At the r²SCAN+rVV10 level, alpha-BeCl$_{2}$ shows a shear modulus G of 8 GPa and an elastic modulus (E) of 20 GPa.
According to r²SCAN, Ge$_{2}$NbN$_{4}$ (P6$_{3}$/mmc, hexagonal) (remark: the magnetic order is undecided) has a largest atom-resolved magnetic moment of 0.38 μ_B, a magnetic polarization J of 0.13 T, an absolute spin polarisation at the Fermi level of 68 % and an energy by which FM order is favored over the best competing order of 1 meV per magnetic atom.
At the r²SCAN0 level, LuY(BO$_{3}$)$_{2}$ (R$\bar{3}$, rhombohedral) shows a net spin moment of 0.00 μ_B/atom.
At the r²SCAN level, the RhB(10$\bar{1}$2) surface (P6$_{3}$/mmc, hexagonal) shows a workfunction of 4.99 eV.
At the r²SCAN+rVV10 level, SiAsS (P$\bar{1}$, triclinic) shows a formation energy from the elements of -0.36 eV per atom.
At the r²SCAN level, the HgCd$_{3}$In$_{2}$As$_{2}$S$_{4}$(162) surface (Pmn2$_{1}$, orthorhombic) shows a surface energy of 0.46 J/m^2.
According to Meep, on r²SCAN+U, Nb3V2O6 (P63/mcm) has a wire-grid polarizer extinction ratio at 365 nm of 24.3 dB and a WGP transmission T (λ = 365 nm) of 67 %.
At the HSE06 level, NaIrO$_{2}$ (R$\bar{3}$m, rhombohedral) shows a calculated minimum direct energy gap of 3.48 eV and a calculated band gap including spin-orbit coupling of 3.21 eV.
At the r²SCAN+rVV10 level, In$_{2}$WN$_{4}$ (Fd$\bar{3}$m, cubic) shows a shear modulus G of 94 GPa and an elastic modulus (E) of 245 GPa.
According to r²SCAN, PbSb2O6-type CaSb2O6 (P-31m) has a ρ$_{calc}$ of 5.23 g/cm³, an energy relative to competing phases of -78 meV atom⁻¹ and a crystal binding energy relative to isolated atoms of 4.76 eV per atom.
At the perturbation theory (r²SCAN) level, rock-salt PbTe (Fm-3m) (temperature: 600, bands: hse06, carriers: holes, doping: 19) shows a high-frequency dielectric constant ε$_{∞}$ used in the AMSET calculation of 23.5.
According to r²SCAN+U, VB2O4 (C2/c) has a bulk modulus of 203 GPa.
According to r²SCAN, InAl$_{3}$Bi$_{3}$As (R3m, rhombohedral) has an average volume per atom of 31.1 Å³/atom.
At the HSE06+D3 level, 3R-MoS$_{2}$ (R3m, rhombohedral) shows a calculated E$_{g}$ of 1.24 eV.
According to r²SCAN+rVV10, BaGe2Te5 (Fd-3m) has a formation energy from the elements of -0.52 eV per atom.
At the rev-vdW-DF2 level, Li$_{3}$ScMo$_{2}$Rh$_{6}$ (Immm, orthorhombic) shows a ρ$_{calc}$ of 8.72 g/cm³, an energy relative to competing phases of 12 meV atom⁻¹ and an electronic DOS g(E$_{F}$) of 0.336 per eV per atom.